Calculated properties

Task: estimate the PET-OMat-S (machine-learned potential) result for Mg1 S5 Sr4 in I4/mmm.
Answer: Hill shear modulus 32.98 GPa, isotropic Young's modulus in the Voigt–Reuss–Hill (VRH) scheme 81.05 GPa, elastic constant C11 89.31 GPa, elastic constant C12 36.32 GPa, elastic constant C13 21.98 GPa and elastic constant C33 109.0 GPa

Q: What does HSE06 give for Ga4AlInN6 in R3 (+2% biaxial strain in the (11-20) plane, other dimensions held)?
A: The computed E_g (direct) is 2.699 eV, the total energy per atom referenced to zero strain is 12.37 meV per atom and the avg. in-plane stress (+ = tension) is 8.292 GPa.

Task: estimate the MGGAC result for C12H8AuN5O3 in C2 (-0.75% isotropic strain within the (001) plane).
Answer: computed E_g (direct) 1.602 eV

Q: What does HSE06 give for Al4 Ga1 N2 P3 in I-4m2 (under uniaxial strain of -0.5% in the [001] direction)?
A: The computed E_g (direct) is 0.633 eV, the total energy per atom referenced to zero strain is 0.100 meV per atom and the uniaxial normal stress (compression negative) is -0.442 GPa.

Task: estimate the HSE06 result for scheelite-type ScVO4 in I41/a (-2.4% uniaxial strain along [110], other dimensions held).
Answer: average distance from each atom to its closest neighbor 1.784 Å, smallest first-neighbour distance of oxygen 1.702 Å and longest center-to-vertex distance in the O coordination polyhedron 1.720 Å

Task: estimate the PBEsol result for Gd1 Pd2 Si2 in I4/mmm (under uniaxial strain of -1.5% in the [001] direction).
Answer: average lateral strain 0.668 %

Task: estimate the HSE06 result for B3 C2 Gd2 in Cmmm (under uniaxial strain of -0.75% in the [001] direction).
Answer: computed bandgap 0.00 eV

Q: What does DD-r2SCANH+SOC give for Cd5 Hg2 S7 in I-4m2 (keeping the Hg2Zn5S7 lattice)?
A: The computed bandgap is 2.04 eV.